Calculated properties

crystal	symmetry	functional	average volume per atom [A^3/atom]
Cs2Cu3CoF12	P1	r2SCAN+U	15.1
SrCuZnAl	R3m	r2SCAN meta-GGA	22.1
Y2Mo2Si2C	C2/m	r2SCAN meta-GGA	17.6
Nd2Cu2O2SeS	P4mm	r2SCAN meta-GGA	16.9